First-principles data

* SrNiCoF<sub>6</sub> [#163]: r2SCAN+U bulk modulus K 77 GPa
* YIrGa<sub>6</sub> [#123]: DFT (r2SCAN) nearest-neighbour spacing d(Ga–Ga) 2.39 Å, Ir–Ga nearest-neighbor distance 2.53 Å, Y–Ga nearest-neighbor distance 3.19 Å
* C<sub>9</sub>H<sub>18</sub>N<sub>2</sub>O<sub>4</sub> [#4]: r2SCAN+rVV10 rigidity modulus 4.5 GPa, elastic modulus (E) 12.0 GPa, Poisson coefficient 0.32, volumetric mass density 1.28 g/cm3, incompressibility K 10.3 GPa, universal elastic anisotropy index 0.98
* Rb<sub>2</sub>Sc<sub>2</sub>HfTe<sub>6</sub> [#12]: r2SCAN+rVV10 Te 5p orbital occupancy per atom 4.7, band center ε_5p − E<sub>VBM</sub> of occupied Te states -2.35 eV
* C<sub>15</sub>H<sub>12</sub>ClN<sub>3</sub>O<sub>4</sub> [#9]: r2SCAN+rVV10 calculated smallest direct gap 2.06 eV
* Sc<sub>3</sub>Zn<sub>2</sub> [#123]: DFT (r2SCAN) net magnetic moment μ 0.22 Bohr magnetons per atom
* Sr<sub>2</sub>NiH<sub>5</sub> [#107]: DFT (r2SCAN) Ni–H nearest-neighbor distance 1.63 Å, Sr–H nearest-neighbor distance 2.59 Å
* GdTl [#123]: DFT (r2SCAN) plasma energy ħω_p 4.06 eV, square root of the mean-square Fermi velocity 5.25 ×10⁵ m/s, product of resistivity and mean free path 18.2 ×10⁻¹⁶ Ω m², minimum unscreened plasma frequency 2.01 eV, largest principal plasma frequency 4.76 eV, best-axis ρλ 13.4 ×10⁻¹⁶ Ω m²
* PaBrCl<sub>4</sub> [#58]: r2SCAN+rVV10 ΔE<sub>hull</sub> 76 meV atom⁻¹, cohesive energy 4.23 eV/atom, volumetric mass density 3.49 g/cm3, ΔE<sub>f</sub> with SOC -1.975 eV/atom
* RbSn<sub>2</sub>MoF<sub>8</sub> [#2]: hybrid DFT (HSE06) calculated electronic band gap 3.72 eV
* Ca2ScZrSb4 [P2/m], 121Sb Mössbauer spectrum: r2SCAN+rVV10 ⟨δ⟩ relative to InSb 0.94 mm/s
* KLiPaCl6 [P-31c]: r2SCAN+rVV10 net magnetic moment μ 0.11 Bohr magnetons per atom
* C3H16N2O8P2 [C2/c]: r2SCAN+rVV10 m<sub>e</sub>* 0.79 m0
* Ca<sub>2</sub>Cu<sub>3</sub>O<sub>5</sub> [#71]: DFT (r2SCAN) net magnetic moment μ 0.00 Bohr magnetons per atom
* YAg3Co4O12 [Im-3]: r2SCAN+U bulk modulus K 232 GPa
* Sc<sub>6</sub>PdGa<sub>5</sub> [#65]: DFT (r2SCAN) Im ε<sub>inter</sub> at ħω = 3 eV 14, Im ε<sub>inter</sub> at ħω = 5 eV 10
* Pt2AlCrO8 [Immm]: DFT (r2SCAN) average partial charge on platinum by Bader partitioning 1.83 e, average partial charge on aluminum by Bader partitioning 2.60 e, average partial charge on chromium by Bader partitioning 2.09 e, average partial charge on oxygen by Bader partitioning -1.04 e
* C<sub>10</sub>H<sub>4</sub>N<sub>2</sub>S<sub>6</sub> [#2]: r2SCAN+rVV10 elastic constant C<sub>24</sub> 0.9 GPa, elastic constant C<sub>25</sub> -0.2 GPa, elastic constant C<sub>26</sub> -0.2 GPa, elastic constant C<sub>34</sub> -13.9 GPa, elastic constant C<sub>35</sub> 2.0 GPa, elastic constant C<sub>36</sub> 0.6 GPa
* La<sub>4</sub>Rh<sub>3</sub>Bi<sub>8</sub> [#115]: r2SCAN+rVV10 resistivity–mean free path product along the worst axis 112 ×10⁻¹⁶ Ω m², transport spin polarization P<sub>t</sub> 16 %
* KTa<sub>3</sub>O<sub>6</sub>(TeO<sub>3</sub>)<sub>2</sub> [#57]: r2SCAN shifted to the HSE06 gap refractive index in the long-wavelength limit 2.04, ε<sub>inf</sub> 4.18, n(589 nm) 2.10, long-wavelength refractive-index anisotropy 0.102, Δn(589 nm) 0.113, Abbe number 27
* ZrMnFeP2 [I-4m2]: DFT (r2SCAN) R at λ = 450 nm 41 %, R at λ = 550 nm 42 %, R at λ = 633 nm 43 %, R at λ = 650 nm 43 %
* ZrI3 [P63/mcm]: r2SCAN+rVV10 average QTAIM atomic volume of Zr 15.3 Å3, average QTAIM atomic volume of I 45.3 Å3
* MgRhAg<sub>2</sub> [#123]: DFT (r2SCAN) density of states at the Fermi level 0.45 per eV per atom
* K2Hg2Te2Se [C2/m]: r2SCAN+rVV10 heat of formation -0.69 eV/atom
* Rb2Ni3F8 [C2/m]: hybrid DFT (HSE06) calculated smallest direct gap 5.98 eV
* Li2Ta2O3F6 [P3121]: DFT (r2SCAN) Li-site V<sub>zz</sub> -0.059 ×10²¹ V/m², η of the EFG at Li 0.92, Li quadrupolar coupling magnitude 0.057 MHz, position of the highest-frequency peak in the lithium NQR spectrum 0.033 MHz, Ta-site V<sub>zz</sub> -4.26 ×10²¹ V/m², η of the EFG at Ta 0.48
* Cs<sub>5</sub>Au<sub>4</sub>Br [#71]: DFT (r2SCAN) average QTAIM atomic volume of Cs 41.3 Å3, average QTAIM atomic volume of Au 53.0 Å3, average QTAIM atomic volume of Br 49.5 Å3
* Mg<sub>4</sub>MnO<sub>5</sub> [#12]: r2SCAN+U largest sphere-integrated spin magnetic moment 4.21 μ_B
* C<sub>36</sub>H<sub>12</sub>F<sub>4</sub>N<sub>4</sub> [#2]: r2SCAN+rVV10 electron effective mass m<sub>e</sub>* along the a direction 0.89 m0, electron effective mass at 3° from the normal to the ab plane 17 m0
* FrY(CO<sub>3</sub>)<sub>2</sub> [#15]: DFT (r2SCAN) average QTAIM atomic volume of Fr 35.5 Å3, average QTAIM atomic volume of Y 12.5 Å3, average QTAIM atomic volume of C 3.0 Å3, average QTAIM atomic volume of O 15.4 Å3
* Fr<sub>2</sub>Cd<sub>2</sub>S<sub>3</sub> [#12]: r2SCAN+rVV10 shifted to the HSE06 gap refractive index at 589 nm for light polarized nearly perpendicular to the ab plane 2.23, n<sub>b</sub>(589 nm) 2.33, index of refraction at 589 nm along a principal axis tilted 8° from a 2.33
* CrRh<sub>3</sub>Zn<sub>2</sub> [#65]: DFT (r2SCAN) (remark: metallic, and in good metals electrons carry most of the heat) B/G 2.25, speed of sound (longitudinal) 5.60 km/s, transverse sound velocity 2.96 km/s, average sound velocity 3.30 km/s, Debye temperature (Θ<sub>D</sub>) 415 K, minimum phonon thermal conductivity 1.1 W/m-K